Sn₂SiGeO₆ (No. 12) / rev-vdW-DF2 (remark: doubtful: the cell and its end members may not have kept one structure) / energy of mixing from SnGeO3 and SnSiO3 in the Cmcm structure 10.18 meV/atom